When a 2D sheet of indium(III) telluride is calculated with PBE, the electron affinity (EA) is 4.09 eV.
When a 2D sheet of ZrTiSn2S8 (under an in-plane biaxial strain of +4%) is calculated with PBE, the electron affinity (EA) is 6.32 eV.
We ran LDA on a 2D sheet of HfZrTiSe6 and found that its electron affinity (EA) is 5.52 eV.
When a 2D sheet of LiGaSSe (with the lattice vectors of InGaSSe) is calculated with r2SCAN+D3(BJ) (remark: doubtful), the electron affinity (EA) is 3.18 eV.
We ran PBE on a 2D sheet of Bi2OTe2 and found that its electron affinity (EA) is 4.51 eV.
We ran r²SCAN on a sheet of BiSbTe3 (remark: doubtful) and found that its electron affinity (EA) is 4.38 eV.
When a 2D sheet of GeSnI4 (under an in-plane biaxial strain of -1.5%) is calculated with HSE06+D3(BJ), the electron affinity (EA) is 3.63 eV.
We ran HSE06 on a sheet of HfS2 and found that its electron affinity (EA) is 4.90 eV.
We ran HSEsol on a 2D sheet of GeSb2Se4 (uniaxially strained in-plane by -1%, normal to a shortest lattice vector) (remark: doubtful) and found that its electron affinity (EA) is 4.76 eV.
We ran HSE06 on a sheet of MoSTe (remark: doubtful) and found that its electron affinity (EA) is 3.12 eV.
When a sheet of SnSSe is calculated with rSCAN (remark: doubtful), the electron affinity (EA) is 5.42 eV.
We ran HSEsol on a 2D sheet of BiGe2SbS5 (under an in-plane biaxial strain of +1.5%) (remark: doubtful) and found that its electron affinity (EA) is 5.15 eV.
When a 2D sheet of HfSSe is calculated with HSE06@PBE, the electron affinity (EA) is 4.66 eV.
When a 2D sheet of BiSbSe3 is calculated with WC (remark: doubtful), the electron affinity (EA) is 5.01 eV.
When a 2D sheet of WMoS4 (+2% uniaxial strain along the shortest lattice vector, other dimensions fixed) is calculated with LAK, the electron affinity (EA) is 4.21 eV.
When a 2D sheet of Mo2S3Se (under an in-plane biaxial strain of +0.5%) is calculated with PBEsol (remark: doubtful), the electron affinity (EA) is 4.32 eV.